DFT results

Formula, Space group, Case, Method, Remark, "Biaxial strain coefficient of the formation energy ((001) plane, tensile strain positive) in charge state +3, Fermi energy at the valence-band maximum [meV/%]", "∂E_form/∂ε for [100] uniaxial loading with free lateral relaxation, tensile strain positive, charge +3, Fermi energy at the VBM [meV/%]"
beta-gallium oxide, No. 12, "nitrogen-calcium pair (N_O–Ca_Ga), in its lowest form at each charge", DD-r2SCAN, the supercell may bias an open shell's anisotropy; not checked against measurements, -226, 0